According to r²SCAN, interstitial Si at the Frank partial of interstitial type in cubic elemental silicon (Si) (Fd-3m, no. 227) (Burgers vector 1/3⟨111⟩, line along ⟨110⟩, fault plane (111), core structure: 5/7 ring, with every atom fourfold, one defect per 15.4 Å of line) (remark: this method missed its lab check) has a defect–dislocation interaction energy, attraction counted as positive, Fermi energy 0.16 eV above the valence band edge of 2.35 eV and a defect–dislocation interaction energy, attraction counted as positive, Fermi energy 0.42 eV above the valence band edge of 2.87 eV. According to HSE06 on r2SCAN geometries, C on As's site at the Ga core of the 30° Shockley partial in cubic gallium(III) arsenide (GaAs) (F-43m, no. 216) (Burgers vector 1/6⟨112⟩, line along ⟨110⟩, glide plane (111), core structure: glide set, with its core atoms paired along the line, one defect per 16.0 Å of line) (remark: the same calculation in r2SCAN missed its lab check in Si; includes the potential of a charged line, which depends on the cell) has a defect–dislocation interaction energy, attraction counted as positive, Fermi energy 0.42 eV above the valence band edge of 0.84 eV and a defect–dislocation interaction energy, attraction counted as positive, Fermi energy 1.27 eV above the valence band edge of 0.16 eV. At the r²SCAN level, the C vacancy at the Si core of the Lomer edge dislocation in cubic carborundum (SiC) (F-43m, no. 216) (Burgers vector 1/2⟨110⟩, line along ⟨110⟩, glide plane (001), core structure: 5/7 ring, one defect per 12.3 Å of line) (remark: this method missed its lab check in Si; the crystal between the cell's cores is strongly sheared) shows a defect–dislocation interaction energy, attraction counted as positive, Fermi energy 0.34 eV above the valence band edge of 1.51 eV and a defect–dislocation interaction energy, attraction counted as positive, Fermi energy 1.66 eV above the valence band edge of 2.31 eV.